Simulation summary

Within rev-vdW-DF2, CH₃CHCH₂* → CH₂CHCH₂* + H* on Ir(211) precovered with 7.3 CO/nm² (lateral cell area: 1.09 nm²) (remark: this method missed its lab check on clean surfaces' barriers; the layer rearranges into a higher form than its reference, and a lower one may exist; the layer has a lower arrangement that the search missed; the barrier may be too high, as the path starts above the reactants' lowest state) is found to have a transition-state energy relative to the adsorbed reactant of 0.42 eV.